Task: estimate the ωB97M-V/C-PCM//B3LYP-D4 result for NH₃-assisted hydrolysis of the Si–O bond in the SiO₂ cluster model Si(OH)F₂-OSi(OH)₃ in aqueous solution (3 further explicit waters, etchant at 1 mol/L, associative path) (remark: this method missed its lab check).
Answer: ΔG‡ at 25 °C (maximum rise in G from the reactants or any prior minimum) 54.7 kJ mol⁻¹ and log10 of the Eyring rate constant per bond (s⁻¹) at 25 °C and 1 M etchant 3.2